According to HSE06 on r2SCAN+rVV10 geometries, the 180° DW on (010) in o-Hf0.5Zr0.5O2 (Pca21) (with the tetragonal pattern kept and the polar layers shifted by half a cell, cations ordered in planes that alternate along c, at +1% biaxial strain across the polar axis) (remark: not checked against measurements) has a barrier for the whole wall to move one step, with oxygen staying in its cation tetrahedron of 11.6 mJ/m².